monoclinic CsRbN₂H₄ (Pm, no. 6) by r²SCAN + spin-orbit coupling -> r2SCAN band gap with spin-orbit coupling 2.61 eV
orthorhombic RhTi₂ (Cmcm, no. 63) by r2SCAN meta-GGA -> bandwidth of hyperbolic dispersion 0.00 eV, average interband ε₂ between 800 and 2500 nm 45
CaZn2AlSi (Imm2) by r2SCAN meta-GGA -> nearest-neighbour Zn–Si distance 2.41 Å, Zn–Zn nearest-neighbor distance 2.54 Å, nearest-neighbour Zn–Al distance 2.55 Å, nearest-neighbour Ca–Si distance 3.12 Å
tetragonal ZrHfSc₂O (P4/mmm, no. 123) by r2SCAN meta-GGA -> theoretical energy gap 0.0 eV
tetragonal Y₂O₂IBr (P4mm, no. 99) by r2SCAN meta-GGA -> r²SCAN bandgap excluding SOC 4.00 eV
BaCu2S2 (Fddd) by r2SCAN meta-GGA -> average partial charge on barium by Bader partitioning 1.43 e, average partial charge on copper by Bader partitioning 0.42 e, average partial charge on sulfur by Bader partitioning -1.14 e
orthorhombic HfAg₂Rb₂Se₄ (C222, no. 21) by r²SCAN + spin-orbit coupling -> valence-band spin splitting 16 meV, energy separation of the spin-split conduction bands 0.00 meV
Sr2YNbO6 (C2/m) by r2SCAN meta-GGA -> niobium electric field gradient (Vzz) -1.45 ×10²¹ V/m², EFG asymmetry (Nb) 0.82, Nb quadrupolar coupling magnitude 11.2 MHz, highest-frequency Nb NQR line 1.77 MHz
Pd6Au2B (Fm-3m) by r2SCAN meta-GGA -> K0 173 GPa
tetragonal Pt₆PdMg₂ (P4₂/mnm, no. 136) by r2SCAN meta-GGA -> density of electronic states at εF 0.52 per eV per atom
tetragonal SnZn₂Se₄ (P4̄2m, no. 111) by r²SCAN+rVV10 -> elastic constant C11 65.6 GPa, elastic constant C12 31.2 GPa, elastic constant C13 39.3 GPa, elastic constant C33 68.1 GPa, elastic constant C44 38.7 GPa, elastic constant C66 31.5 GPa
rhombohedral SnAlAu₄Li₂ (R3̄m, no. 166) by r2SCAN meta-GGA -> mean Li Bader volume 3.3 Å³, mean Au Bader volume 25.1 Å³, mean Al Bader volume 6.5 Å³, mean Sn Bader volume 19.8 Å³